DFT results

K4NaBa (P4mm), start: r²SCAN by G0W0 from r²SCAN → inelastic lifetime τ of 2 eV electrons in the G0W0 approximation 2.1 fs, G0W0 electron inelastic mean free path at 2 eV 0.6 nm, inelastic lifetime τ of 2 eV holes in the G0W0 approximation 1.1 fs, inelastic scattering length of holes at 2 eV in the G0W0 approximation 0.5 nm, G0W0 electron inelastic mean free path at 5 eV 0.1 nm
AlGeSi2Te (R-3m) by r²SCAN+rVV10 → maximum eigenvalue of the hole effective-mass tensor 1.23 m0, splitting between the top two valence bands at the VBM 0.24 eV, smallest energy separation to the next band among states near the valence band maximum 0.14 eV, magnitude of the exchange splitting of the valence band edge 0.00 eV
Mg15Ti2O14NF4 (P-3m1) by r²SCAN → optical transmission window width above the lowest-energy plasmon 0.23 eV, width of the spectral range with hyperbolic behavior 0.83 eV, chroma √(a*² + b*²) 10, lightness in CIE L*a*b* colour space 34, a* value 7, b* color value (+ yellow, − blue) 8
Mg4Ti5N9 (C2/m) by r²SCAN → magnetic moment per atom 0.00 μB per atom
Sc3C4 (P4/mmm), (111) facet by r²SCAN → γ_surf 1.42 J/m^2
CsTlNi2Cr3O12 (P2_13) by r²SCAN+U → E_f -1.66 eV atom⁻¹
Bi4Ti3O12 (bismuth titanate) (Aea2) by HSE06, on the structure from r²SCAN+rVV10 → electronic contribution to the relative permittivity at the HSE06 level 5.84
CsIn3S5 (P2_1/c) by r²SCAN+rVV10 with independent particles and HSE06's gap → Abbe coefficient 14.1
LiBiSe2 (R-3m) by r²SCAN+rVV10 → percentage of the positive CTE contribution offset by negative-Grüneisen modes at room temperature (r2SCAN) 0.00 %, Eα² at room temperature (Young's modulus E, mean linear CTE α from dispersion-corrected r2SCAN) 48.7 J/(m³ K²)
NbMoO4 (I4_1md) by r²SCAN+U → maximum magnetic moment on an individual atom 1.68 Bohr magnetons, μ_0M_s 0.00 T, energy of the lowest non-ferromagnetic order relative to the ferromagnetic state -7 meV per magnetic atom
Sr2La3Nb3O14 (C2) by r²SCAN with the gap of HSE06, with independent particles → film k at 193 nm 1.15, Re(ñ) of the film at 193 nm 2.23
CsHg2AlSe4 (P3_121) by r²SCAN → magnetic moment per atom 0.00 μB per atom